Computed values

formula  space group  system  method  remark  result
reaction Al(N(CH3)2)2* → Al(N(CH3)2)* + N(CH3)2* on Al-terminated D023-ZrAl3(110)  -  -  RPBE//rev-vdW-DF2  this method puts whole depositions too far uphill  reaction energy at infinite separation of the adsorbed species 0.03 eV
HfZrO4 (hafnium zirconium oxide)  Pc, monoclinic  Ga_Hf-Ti_Hf associate, polar orthorhombic phase, Hf and Zr in alternate (001) planes, charge 0, spin 1/2, about C1 symmetry, nucleus: O with 1 Hf at 2.10 Å, 1 O at 2.17 Å, 1 Ti at 2.17 Å and 1 Zr at 2.22 Å, 2.17 Å from the atom with the most spin  DD-PBE0 on HSE06 geometries  a lower, rearranged state exists  isotropic ¹⁷O hyperfine constant A_iso -69.4 MHz; A_dip(¹⁷O) (A∥ = A_iso + 2A_dip) -75.0 MHz; C_Q(¹⁷O) -6.55 MHz; net unpaired spin inside the atomic Voronoi polyhedron 0.467 electrons
bare anatase TiO2(101)  -  Cl atom (bonded to Ti of the surface) of reacted SiHCl3 (split into Cl2HSi (on O and Ti) and Cl (on Ti)), coverage 0.86 per nm²  r2SCAN on r2SCAN+rVV10 geometries  other products may be lower  atoms-in-molecules (AIM) charge on Cl in the ground state -0.57 e; Bader charge of Cl with the core hole (hole charge included) 0.07 e; adsorbate's uptake of Bader electrons in response to core ionisation (overstates the charge transfer) 0.32
gas-phase reaction TiH4 + NH3 → TiH3(NH2) + H2  -  -  PBE0-D3(BJ)  not checked against measurements  reaction entropy at a temperature of 298 K and a pressure of 1 bar 2 J/(mol K)